{"compound": "Cu3In2", "space_group": "P-3m1, #164", "method": "hybrid DFT (HSE06)", "N(E) within ~0.2 eV of E_F [states/eV per atom]": 0.219}
{"compound": "Ca2BiSb2", "space_group": "Immm, #71", "system": "biaxially strained by +1.2% in the (100) plane", "method": "rev-vdW-DF2", "N(E) within ~0.2 eV of E_F [states/eV per atom]": 0.457, "E(ε) − E(0) [meV/atom]": 1.748, "mean in-plane stress (negative in compression) [GPa]": 0.695}
{"compound": "ScRu2Ga", "space_group": "Fm-3m", "system": "on the lattice of ScCu2Ga", "method": "BEEF-vdW", "N(E) within ~0.2 eV of E_F [states/eV per atom]": 1.179, "Fermi velocity averaged over the Fermi surface [10⁵ m/s]": 3.299}
{"compound": "Nb2Ti2CN", "space_group": "Pm, #6", "method": "DFT (r2SCAN)", "N(E) within ~0.2 eV of E_F [states/eV per atom]": 0.439, "intraband plasma frequency ω_p (isotropic average) [eV]": 2.986, "mean ρ_0 × λ over crystal directions [10⁻¹⁶ Ω m²]": 18.41}
{"compound": "HfTiGe", "space_group": "I4/mmm, #139", "method": "HSE12s", "N(E) within ~0.2 eV of E_F [states/eV per atom]": 0.773}
{"compound": "SrMgPt2Ga4", "space_group": "Amm2, #38", "method": "DFT (PBEsol)", "N(E) within ~0.2 eV of E_F [states/eV per atom]": 0.332, "G_H [GPa]": 36.29, "modulus of elasticity (Hill average) [GPa]": 94.63, "Hill-averaged Poisson ratio": 0.304, "longitudinal wave speed c_L in a polycrystal [km/s]": 3.836, "polycrystalline transverse sound velocity [km/s]": 2.036}
{"compound": "WNi", "space_group": "P4/mmm, #123", "method": "PBEsol+SOC", "N(E) within ~0.2 eV of E_F [states/eV per atom]": 0.899}
{"compound": "Sc2RuGa", "space_group": "P4/mmm, #123", "system": "under an applied pressure of 1.5 GPa", "method": "DFT (PBEsol)", "N(E) within ~0.2 eV of E_F [states/eV per atom]": 0.406, "Fermi velocity averaged over the Fermi surface [10⁵ m/s]": 5.105}
{"compound": "CaIr2Ge2", "space_group": "I4/mmm, #139", "method": "DFT (r2SCAN)", "N(E) within ~0.2 eV of E_F [states/eV per atom]": 0.255}
{"compound": "barium digermanide", "space_group": "P-3m1, #164", "system": "lattice fixed to that of BaSi2", "method": "DFT (LDA)", "N(E) within ~0.2 eV of E_F [states/eV per atom]": 0.136}
{"compound": "LaYPt2B2N2", "space_group": "P4mm", "method": "hybrid DFT (HSE06)", "N(E) within ~0.2 eV of E_F [states/eV per atom]": 0.206}
{"compound": "HfCo2Cu", "space_group": "P4/mmm, #123", "method": "DFT (r2SCAN)", "N(E) within ~0.2 eV of E_F [states/eV per atom]": 0.408, "Fermi velocity averaged over the Fermi surface [10⁵ m/s]": 3.187, "spin polarisation near the Fermi level [%]": -86.42, "largest single-site spin moment (m_max) [μB]": 0.717}
{"compound": "Hf2InAlC", "space_group": "P4/mmm, #123", "method": "hybrid DFT (HSE06)", "N(E) within ~0.2 eV of E_F [states/eV per atom]": 0.502}
{"compound": "Y3Hg2Ga", "space_group": "P4/mmm, #123", "method": "hybrid DFT (HSE06)", "N(E) within ~0.2 eV of E_F [states/eV per atom]": 0.533}
{"compound": "Fe4Pd5", "space_group": "I4/mmm, #139", "method": "rVV10", "N(E) within ~0.2 eV of E_F [states/eV per atom]": 1.028, "spin polarisation near the Fermi level [%]": -62.97, "largest single-site spin moment (m_max) [μB]": 2.829}
{"compound": "Ca2Au4ZnGaIn2", "space_group": "C222, #21", "method": "PBEsol+SOC", "N(E) within ~0.2 eV of E_F [states/eV per atom]": 0.468}